Computed values

compound, symmetry, functional, result, experiment
NaAgHgCl4, Imma, r²SCAN+rVV10 shifted to the HSE06 gap, refractive index at long wavelengths 1.98; electronic permittivity 3.92; refractive index at 589 nm 2.07; birefringence at long wavelengths 0.183; birefringence at 589 nm 0.229; onset of direct absorption at 1 per μm 2.74 eV, -
Er2SiO4S, #64, r²SCAN shifted to the HSE06 gap, refractive index at long wavelengths 2.01; electronic permittivity 4.05; refractive index at 589 nm 2.06; birefringence at long wavelengths 0.055; birefringence at 589 nm 0.057; Abbe number 31, -
K2Cr2TiS6, C2/m, r²SCAN shifted to the HSE06 gap, refractive index at long wavelengths 2.66; electronic permittivity 7.05; refractive index at 589 nm 3.93; birefringence at long wavelengths 0.484; birefringence at 589 nm 2.202; onset of direct absorption at 1 per μm 2.00 eV, -
Nb3SI3Br4, #156, r²SCAN+rVV10 shifted to the HSE06 gap, refractive index at long wavelengths 2.80; electronic permittivity 7.83; refractive index at 589 nm 2.76; birefringence at long wavelengths 0.473; birefringence at 589 nm 0.344; onset of direct absorption at 1 per μm 1.52 eV, -
MgZnNi4O8, #12, r²SCAN+U shifted to the HSE06 gap, refractive index at long wavelengths 2.37; electronic permittivity 5.63; refractive index at 589 nm 2.58; birefringence at long wavelengths 0.282; birefringence at 589 nm 0.366; onset of direct absorption at 1 per μm 2.61 eV, -
Li2RuTeO6, #34, r²SCAN shifted to the HSE06 gap, refractive index at long wavelengths 2.45; electronic permittivity 6.01; refractive index at 589 nm 2.51; birefringence at long wavelengths 0.722; birefringence at 589 nm 0.921; onset of direct absorption at 1 per μm 1.77 eV, -
α-Dy2S3, -, r²SCAN shifted to the HSE06 gap, refractive index at long wavelengths 2.66; electronic permittivity 7.08; refractive index at 589 nm 2.95; birefringence at long wavelengths 0.060; birefringence at 589 nm 0.117; onset of direct absorption at 1 per μm 2.05 eV, "Dy2S3 (γ, Th3P4-defect structure, I-43d): electronic permittivity 7.8"
SrSbO2Cl, #63, r²SCAN shifted to the HSE06 gap, refractive index at long wavelengths 1.97; electronic permittivity 3.86; refractive index at 589 nm 2.01; birefringence at long wavelengths 0.110; birefringence at 589 nm 0.119; Abbe number 30, -
Cd5TeS4, I-4m2, r²SCAN+rVV10 shifted to the HSE06 gap, refractive index at long wavelengths 2.42; electronic permittivity 5.84; refractive index at 589 nm 2.59; birefringence at long wavelengths 0.001; birefringence at 589 nm 0.140; onset of direct absorption at 1 per μm 1.49 eV, -
C10H14Cl4, P21, r²SCAN+rVV10 shifted to the HSE06 gap, refractive index at long wavelengths 1.68; electronic permittivity 2.84; refractive index at 589 nm 1.70; birefringence at long wavelengths 0.117; birefringence at 589 nm 0.126; Abbe number 49, -
Fe3Am(BO3)4, #5, r²SCAN+U shifted to the HSE06 gap, refractive index at long wavelengths 1.89; electronic permittivity 3.57; refractive index at 589 nm 1.93; birefringence at long wavelengths 0.069; birefringence at 589 nm 0.069; Abbe number 30, -
CuInHfSe3, #11, r²SCAN shifted to the HSE06 gap, refractive index at long wavelengths 3.11; electronic permittivity 9.66; refractive index at 589 nm 3.68; birefringence at long wavelengths 0.145; birefringence at 589 nm 0.362; onset of direct absorption at 1 per μm 1.45 eV, -
TlIn2GaSe4, I222, r²SCAN shifted to the HSE06 gap with spin–orbit coupling, refractive index at long wavelengths 3.10; electronic permittivity 9.62; refractive index at 589 nm 3.72; birefringence at long wavelengths 0.221; birefringence at 589 nm 0.051; onset of direct absorption at 1 per μm 1.71 eV, -
beta-TeI, -, r²SCAN+rVV10 shifted to the HSE06 gap, refractive index at long wavelengths 3.43; electronic permittivity 11.7; refractive index at 589 nm 4.93; birefringence at long wavelengths 0.537; birefringence at 589 nm 1.811; onset of direct absorption at 1 per μm 1.72 eV, "TeI (α, P-1): electronic permittivity 12"
MnBrCl2, #12, r²SCAN+U+rVV10 shifted to the HSE06 gap, refractive index at long wavelengths 2.20; electronic permittivity 4.85; refractive index at 589 nm 2.65; birefringence at long wavelengths 0.597; birefringence at 589 nm 1.069; onset of direct absorption at 1 per μm 1.99 eV, -
CuP3O8, C2/m, r²SCAN shifted to the HSE06 gap, refractive index at long wavelengths 1.63; electronic permittivity 2.66; refractive index at 589 nm 1.65; birefringence at long wavelengths 0.032; birefringence at 589 nm 0.034; Abbe number 59, -